First-principles data

Task: estimate the PBEsol result for Au6NiPd [I4/mmm, No. 139] (+2% biaxial strain parallel to (001), zero out-of-plane strain).
Answer: density of electronic states g(E) within roughly 0.2 eV on either side of the Fermi level 0.518 states/eV per atom, strain energy per atom 13.09 meV per atom and average in-plane normal stress (+ tensile, − compressive) 6.561 GPa

Q: What does PBEsol give for Pd2Sc [Fd-3m, No. 227] (remark: doubtful: two programs disagree under PBEsol)?
A: The density of electronic states g(E) within roughly 0.2 eV on either side of the Fermi level is 0.713 states/eV per atom.

Q: What does PBEsol give for GaRhCr3V3 [R3, No. 146]?
A: The density of electronic states g(E) within roughly 0.2 eV on either side of the Fermi level is 1.483 states/eV per atom.

Q: What does r2SCAN give for NiRh6Mg [C2/m, No. 12] (remark: doubtful: the average over energy may be far from the value at the Fermi level itself, and can even change the other way)?
A: The density of electronic states g(E) within roughly 0.2 eV on either side of the Fermi level is 0.940 states/eV per atom.

Task: estimate the rSCAN result for Ta3Si4Ge2 [C2].
Answer: density of electronic states g(E) within roughly 0.2 eV on either side of the Fermi level 0.344 states/eV per atom

Task: estimate the PBEsol result for LaRhSi2 [Cmcm] (+2% uniaxial strain along [010], other dimensions held).
Answer: density of electronic states g(E) within roughly 0.2 eV on either side of the Fermi level 0.547 states/eV per atom, strain energy per atom 5.020 meV per atom and σ (uniaxial, tension positive) 4.114 GPa

Task: estimate the LDA result for Nb3Se2 [I4/mmm, No. 139] (+3% (001) biaxial strain).
Answer: density of electronic states g(E) within roughly 0.2 eV on either side of the Fermi level 0.516 states/eV per atom

Task: estimate the MGGAC result for D022 niobium trialuminide (under +1.5% shear between [100] and [001]).
Answer: density of electronic states g(E) within roughly 0.2 eV on either side of the Fermi level 0.148 states/eV per atom